First-principles data

| Compound | Symmetry | Case | Theory | Result | lab value |
|---|---|---|---|---|---|
| Zr2BiNaO6 | R3 | - | r2SCAN | ρ 6.204 g/cm^3; mean NN distance 2.116 angstrom; lattice parameter along the a axis 5.731 angstrom; c-axis length 14.41 angstrom; avg. 1NN shell distance (Zr site) 2.081 angstrom | - |
| pyrite-type PdSb2 | - | ε_[110] = -2%, uniaxial | PBEsol | ρ 8.654 g/cm^3; mean NN distance 2.662 angstrom; distance from palladium to the closest atom in its first coordination shell 2.652 angstrom; maximum first-shell Pd–neighbour separation r_max 2.689 angstrom; avg. transverse strain εT 0.794 % | unstrained PdSb2 (pyrite, Pa-3): density 8.625 g/cm³ (298 K) |
| 1T-PtSe2 | - | - | r2SCAN+rVV10 | ρ 9.188 g/cm^3; mean NN distance 2.517 angstrom; lattice parameter along the a axis 3.734 angstrom; c-axis length 5.285 angstrom; average distance from the Se site to its 3 nearest neighbors 2.517 angstrom | density 9.53 g/cm³, a = 3.72, c = 5.06 Å (CdI2 type (C6)) |
| In3Na5O4 | Cmmm | at 5 GPa | PBE | ρ 4.519 g/cm^3; mean NN distance 2.231 angstrom; average distance from the Na site to its 2 nearest neighbors 2.326 angstrom | - |